interstitial Cl in amorphous In-Zn oxide (In:Zn = 5:1), mean over sites
functional: HISS
remark: a learned potential made the glass; not checked against measurements; a lower hop is often missed; one hop doesn't show how mobile it is
minimum hopping barrier E_b of Cl in charge state -1: 1.35 eV

O_i in a-Ga-Zn-O (Ga:Zn = 1:2), mean value over the sites
functional: DFT-r2SCAN
remark: a learned potential made the glass; not checked against measurements; it may sooner change its charge at most sites; a lower hop is often missed
lowest single-hop barrier (charge 0, the O-O bond passes to another pair of O): 1.08 eV

interstitially incorporated O2 molecule in amorphous InGaZnO4 prepared by melt quenching at 270 K/ps, average over sites adjacent to voids
functional: HSE06 (relaxed in HSE06)
remark: a learned potential made the glass; not checked against measurements; it may sooner change its charge at most sites; a lower hop is often missed; one hop doesn't show how mobile it is
minimum E_a for one intersite jump of O2 (q = 0): 1.59 eV

V_OH defect (one H inside an O vacancy) in a-In-W-Zn-O with In:W:Zn = 3:1:2, mean value over the sites
functional: HSE06 (relaxed in HSE06)
remark: a learned potential made the glass; not checked against measurements
ΔE‡ of the lowest-barrier hop from H on metal to hydroxyl, defect charge +1: 1.08 eV
lowest E_m for one H jump from metal to metal, charge +1: 1.28 eV

H_i defect in amorphous In-Ga-Sn-Zn oxide (In:Ga:Sn:Zn = 2:1:1:2), average of 3 sites, each surrounded by 1 In + 1 Zn
functional: DFT-HSE06
remark: a learned potential made the glass; not checked against measurements; in r2SCAN it would probably ionise first at some sites
lowest E_m for one H jump from metal to metal, charge -1: 0.80 eV

hydrogen interstitial defect in amorphous In-Si-Zn oxide of metal composition In:Si:Zn = 3:1:2, mean value over the sites
functional: HSE06 (relaxed in HSE06)
remark: a learned potential made the glass; not checked against measurements
lowest single-hop oxygen-to-oxygen proton migration barrier, charge +1: 0.70 eV

an interstitial N2 molecule in amorphous In-Ga-Zn oxide (In:Ga:Zn = 1:1:2), mean over sites beside voids
functional: DFT-HSE06
remark: a learned potential made the glass; not checked against measurements; a lower hop is often missed; one hop doesn't show how mobile it is
minimum E_a for one intersite jump of N2 (q = 0): 1.97 eV

an O vacancy in amorphous Ga-Zn oxide (Ga:Zn = 5:1), mean over 17 sites with 3 Ga around the O site
functional: DFT-HSE06
remark: a learned potential made the glass; not checked against measurements
smallest single-jump barrier for the vacancy to move, charge +2: 0.60 eV

oxygen vacancy (V_O) in amorphous indium hafnium oxide with In:Hf = 5:1, mean value over the sites
functional: HSE06 (relaxed in HSE06)
remark: a learned potential made the glass; not checked against measurements
smallest single-jump barrier for the vacancy to move, charge +2: 0.51 eV

an O vacancy in amorphous Ga-Sn oxide (Ga:Sn = 1:1), mean over sites
functional: HISS
remark: a learned potential made the glass; not checked against measurements
smallest single-jump barrier for the vacancy to move, charge +2: 0.75 eV

H_i in a-In-Ti-O (In:Ti = 5:1), mean value over the sites
functional: DD-PBE0
remark: a learned potential made the glass; not checked against measurements
lowest single-hop oxygen-to-oxygen proton migration barrier, charge +1: 0.77 eV

an O vacancy in amorphous SnO2, mean over 4 sites with 4 Sn around the O site
functional: DFT-HSE06
remark: a learned potential made the glass; not checked against measurements
smallest single-jump barrier for the vacancy to move, charge +2: 0.61 eV